Simulation summary

Q: What does DFT (r2SCAN) give for BaCaSnZn [F$\bar{4}$3m]?
A: The second-order elastic constant C$_{11}$ is 58.6 GPa, the second-order elastic constant C$_{12}$ is 17.9 GPa and the second-order elastic constant C$_{44}$ is 21.3 GPa.

Q: What does DFT (r2SCAN) give for Al$_6$Cu$_6$Ti [Immm]?
A: The second-order elastic constant C$_{44}$ is 73.2 GPa, the second-order elastic constant C$_{55}$ is 87.1 GPa and the second-order elastic constant C$_{66}$ is 75.1 GPa.

Q: What does DFT (r2SCAN) give for In$_3$Rb$_2$ [I4/mmm]?
A: The second-order elastic constant C$_{11}$ is 55.4 GPa, the second-order elastic constant C$_{12}$ is 4.5 GPa, the second-order elastic constant C$_{13}$ is 6.8 GPa, the second-order elastic constant C$_{33}$ is 31.4 GPa, the second-order elastic constant C$_{44}$ is 9.7 GPa and the second-order elastic constant C$_{66}$ is 7.3 GPa.

Q: What does r2SCAN+rVV10 give for CaAsSe3 [P1]?
A: The second-order elastic constant C$_{45}$ is 1.6 GPa, the second-order elastic constant C$_{46}$ is -3.0 GPa and the second-order elastic constant C$_{56}$ is -1.1 GPa.

Q: What does r2SCAN+rVV10 give for Na$_4$CP$_2$O$_7$·2H$_2$O [P$\bar{4}$]?
A: The second-order elastic constant C$_{11}$ is 64.9 GPa, the second-order elastic constant C$_{12}$ is 30.5 GPa, the second-order elastic constant C$_{13}$ is 23.6 GPa, the second-order elastic constant C$_{33}$ is 94.5 GPa, the second-order elastic constant C$_{44}$ is 18.8 GPa and the second-order elastic constant C$_{66}$ is 26.5 GPa.

Task: estimate the DFT (r2SCAN) result for Cr$_4$GaNi$_{15}$ [P4/mmm].
Answer: second-order elastic constant C$_{11}$ 264 GPa, second-order elastic constant C$_{12}$ 162 GPa, second-order elastic constant C$_{13}$ 161 GPa, second-order elastic constant C$_{33}$ 263 GPa, second-order elastic constant C$_{44}$ 142 GPa and second-order elastic constant C$_{66}$ 145 GPa

Q: What does DFT (r2SCAN) give for DyLiO$_2$ [P2$_1$/c]?
A: The second-order elastic constant C$_{11}$ is 155 GPa, the second-order elastic constant C$_{12}$ is 82.5 GPa, the second-order elastic constant C$_{13}$ is 92.6 GPa, the second-order elastic constant C$_{22}$ is 203 GPa, the second-order elastic constant C$_{23}$ is 99.6 GPa and the second-order elastic constant C$_{33}$ is 198 GPa.

Q: What does DFT (r2SCAN) give for As$_2$Nb [C2/m]?
A: The second-order elastic constant C$_{46}$ is 16.7 GPa.